Computed values

DFT-PBEsol gives the band of the Si-H stretch of SiH bonded to two N and O (one mode per cell) at the reacting site after the step O-SiMe3* + SiH(NMe2)3 → O-SiH(NMe2)2* + SiMe3(NMe2) (earlier: SiMe3(NMe2) binds at O-H and loses NMe2 as HNMe2) on α-cristobalite SiO2(101) surface with 4.9 single silanol groups per nm² (cell covering 1.6 square nanometres) (remark: such values missed their lab check in r2SCAN+rVV10; the product may have lower forms) a harmonic normal-mode frequency of 2195 cm⁻¹.